Computed values

According to DFT (PBEsol), CdZn3S3Te (P3m1, no. 156) (pressure: 1 GPa) has a lowest optical phonon at the zone centre (negative if imaginary) of 36.26 cm⁻¹. At the r2SCAN meta-GGA level, Ni2C (P-62m) (on the lattice of Ni2B) shows a mean distance to the nearest neighbour of 2.023 Å and a mean distance from the C site to its 9 nearest neighbours of 2.163 Å. At the HSE06 hybrid DFT level, KLi2SbS4 (I-42m, no. 121) (+1.5% [110]/[001] shear strain) shows a computed band gap of 3.30 eV. At the r2SCAN meta-GGA level, the Sr-Ca-Pt-Al compound SrCaPtAl (R3m, no. 160) shows a density of 4.582 g/cm³, a mean distance to the nearest neighbour of 2.860 Å, a lattice constant a of 4.302 Å, a lattice constant c of 23.73 Å and a mean distance from the Sr site to its 6 nearest neighbours of 3.322 Å. At the DFT (PBEsol) level, BaCa3Be2N4 (Amm2) shows a formation energy of -0.88 eV/atom. At the DFT (PBEsol) level, HfTaN (hafnium tantalum nitride) (Cmmm, no. 65) shows a density of states within about 0.2 eV of the Fermi level of 0.495 states/eV per atom, a Drude plasma energy (mean over directions) of 4.753 eV and a resistivity times mean free path, ρλ (mean over directions) of 11.48 10⁻¹⁶ Ω m². According to DFT (PBEsol), KBeBr3 (potassium beryllium bromide) (Cmc21, no. 36) has a formation energy of -1.45 eV/atom. According to SOGGA, In4P2AsSb (P3m1, no. 156) has a volume of 27.9 Å³/atom.